DFT-PBEsol predicts that C at the (11-22)[1-100] symmetric tilt grain boundary in hcp Ru (solute coverage of 1.06 nm⁻²) (remark: the same calculation in r2SCAN missed its lab check) has a ΔE_seg of the lowest-energy segregation site vs. the most stable bulk Ru site (negative = favourable) of -0.98 eV.